alpha-WB (No. 141), (001) face | RPBE | Ead of N using RPBE -0.81 eV | Ead of O using RPBE -0.41 eV | RPBE adsorption energy difference E_ads(N) − E_ads(O) -0.40 eV
Zr₂Tl₂B (No. 164) | DFT (r2SCAN) | net magnetic moment μ 0.00 Bohr magnetons per atom
YCo₄In (No. 216) | DFT-PBE | ρ 8.27 g/cm³ | energy above the convex hull of competing phases 66 meV/atom | cohesion energy 4.56 eV per atom | total DOS at the Fermi energy 1.62 per eV per atom
RbLuW₂O₈ (No. 164) | DFT (r2SCAN) | net magnetic moment μ 0.00 Bohr magnetons per atom
layer of MgZn₃Se₄ on +0.9%-strained Ga₃InAs₄, starting with the cation plane | r2SCAN (remark: positive if it keeps its carrier in the second material) | ΔEv 1.34 eV | CBM offset 0.206 eV
Cs₂CuSbBr₆ (No. 160) | r2SCAN+rVV10 | V/N 34.6 Å³ per atom
BaRuP (No. 129) | r2SCAN+rVV10 | net magnetic moment μ 0.00 Bohr magnetons per atom
CaRu₂P₂ (No. 139) | DFT (r2SCAN) | theoretical band gap 0.00 eV